Simulation summary

| formula | symmetry | system | theory | remark | work function Φ [eV] | expt. |
|---|---|---|---|---|---|---|
| (100)-oriented Ag₈Sb surface | I4/mmm | 8.7 Å film | DFT (r2SCAN) | doubtful | 4.24 | - |
| Mg4TiPt5 | P4/mmm | (110) surface, 4.1 Å film | hybrid DFT (HSE06) | - | 4.10 | - |
| BiMgCa | - | (100) thin film, about 9 Å thick (on the ordered crystal's own axes), with Sr for the outermost Ca | rMS-RPBEl | - | 3.33 | - |
| (101̄0)-oriented Ga₃Rh₄Sc surface | R3̄m | 5.0 Å film | DFT (r2SCAN) | - | 4.33 | - |
| Ca2Au6Sb | P-3m1 | (10-10) surface, 5.5 Å film | DFT (r2SCAN) | - | 3.93 | - |
| (001)-oriented InPt₆Mg₅ surface | Immm | 12.5 Å film | DFT (LDA) | - | 4.13 | - |
| (101̄0)-oriented Al₃Ru₆TaTi₂ surface | P3̄m1 | 7.4 Å film | vdW-DF2 | - | 4.45 | - |
| (110)-oriented OsSi₂ surface | Cmce | 9.5 Å film | r2SCAN+rVV10 | doubtful | 4.94 | - |
| (101̄0)-oriented Ti₃N surface | R3̄c | 7.3 Å film | vdW-DF3-opt1 | - | 3.40 | - |
| (101)-oriented AgPt₄ surface | I4/m | 9.9 Å film | HISS+SOC | - | 5.10 | - |
| VHfTaC3 | I4mm | (100) surface, 9.4 Å film | DFT (PBEsol) | - | 3.93 | - |
| Ti4FePd3 | P4/mmm | (110) surface, 6.0 Å film | HSE12s | - | 4.07 | - |
| (001)-oriented Sn₆Au₂Mn surface | Immm | 14.3 Å film | DFT (r2SCAN) | doubtful | 4.46 | - |
| Al₂AgAu₂Sr | - | (112̄0) thin film, about 9 Å thick, with Li for the outermost Ag | DFT (PBEsol) | - | 3.87 | - |
| (110)-oriented V₂Ti₂HfN₅ surface | I4/mmm | 4.2 Å film | DFT (PBEsol) | - | 2.96 | - |
| (100)-oriented Pd₄PtTa₂ surface | C2/m | 8.9 Å film | TM | - | 4.54 | - |
| (001)-oriented MoTi₂C₃ surface | Pnma | 4.6 Å film | DFT (LDA) | - | 4.50 | - |
| (110)-oriented InCuAu surface | I4mm | 9.6 Å film | optB88-vdW | - | 4.45 | - |
| CaNi4Ge6 | I-42m | (100) surface, 9.4 Å film | DFT (r2SCAN) | - | 4.46 | - |
| (110)-oriented pyrite-type GeN₂ surface | Pa3̄ | 5.0 Å film | WC | - | 5.04 | - |
| (112̄0)-oriented SnTi₄C₂Se surface | P6̄m2 | 6.4 Å film | DFT (LDA) | - | 4.02 | - |
| (100)-oriented Ga₂AuPdCa surface | P4/nmm | 4.2 Å film | DFT (r2SCAN) | doubtful | 3.66 | - |
| BaAgBi | P-6m2 | (11-20) surface, 12.2 Å film | vdW-DF2 | - | 3.71 | - |
| HfS₂ | - | sulfur-site nitrogen (N(S)) in a sheet, 1 in 24 | DFT (r2SCAN) | doubtful | 6.95 | - |
| (110)-oriented RuWNbTa surface | F4̄3m | 6.7 Å film | hybrid DFT (HSE06) | - | 4.65 | - |
| ScRu2Bi | Fm-3m | (110) surface, 4.5 Å film | mBEEF | - | 3.59 | - |
| PaO2 | Fm-3m | (311) surface, 8.1 Å film | optB86b-vdW | - | 3.18 | - |
| (100)-oriented Ni₃V surface | Pmmn | 8.1 Å film | r2SCAN+rVV10 | - | 5.09 | - |
| TiCo2Si | Fm-3m | (110) surface, 4.0 Å film | DFT (PBEsol) | - | 4.20 | - |
| (101̄0)-oriented Au surface | - | 11.1 Å film | TM | - | 5.04 | Au (Fm-3m): work function 5.1 eV (approximate value) |
| Nb5W2 | I4/mmm | (100) surface, 8.0 Å film | DFT (PBEsol) | - | 3.87 | - |
| (100)-oriented In₅Ti₂ surface | P4/mbm | 14.9 Å film | v2-sregTM | - | 3.91 | - |